* gaseous CH3CHNC(N(CH3)2)NCH(CH3)2: ωB97M-V//ωB97X-D3(BJ) (remark: not checked against measurements; the ion is at best metastable) adiabatic EA -0.12 eV
* gaseous CH3C(O)CHC(CF2)OH: ωB97M-V//ωB97X-D3(BJ) (remark: not checked against measurements) adiabatic EA 2.05 eV